When Mg<sub>5</sub>Zr<sub>3</sub>Ta (Imm2) is calculated with HSEsol, the calculated band-gap energy is 0.00 eV.

When the (110) surface of MnFe5Ni4 (P4mm) (6.9 Å film) is calculated with hybrid DFT (HSE06), the calculated band-gap energy is 0.00 eV.